DFT results

[PBEsol] scheelite-type barium molybdate [I41/a]: lowest optical phonon at the zone centre (negative if imaginary) = 74.14 cm⁻¹, mean electronic relative permittivity = 3.679, long-wavelength refractive index (mean over directions) = 1.918, birefringence (extraordinary less ordinary index) = -0.004
[PET-OMat-S (machine-learned potential)] Ti5MoC6 [C2/m]: lowest optical phonon at the zone centre (negative if imaginary) = 177.4 cm⁻¹